Simulation summary

Crystal & Case & Functional & Remark & Shortest Al-Si distance from the solute [Å] & Shortest Al-Mo distance from the solute [Å] & Bader charge of the Al solute [e] & Voronoi volume of the Al solute [Å³] \\
\hline
Al atom replacing Si at the coincident-lattice interface between tetragonal MoSi₂(110) and the (0001) face of Ti & most stable site, one solute atom per 0.71 nm², matched at 4:9 surface cells, rotated by 0.1°, Ti strained by 2.8% and 2.5% & DFT (r2SCAN) & an idealized interface, with no sites tried inside the Ti; a lower structure may exist & 2.61 & 2.61 & 1.96 & 13.6 \\
Al at a Si site of the coincidence interface joining the (110) face of tetragonal MoSi₂ to the (110) face of bcc Ta & most stable site, one solute atom per 1.06 nm², matched at 3:7 surface cells, rotated by 24.7°, Ta strained by 1.4% and -3.1% & DFT (r2SCAN) & an idealized interface, with no sites tried inside the Ta & 2.60 & 2.62 & 1.94 & 13.7 \\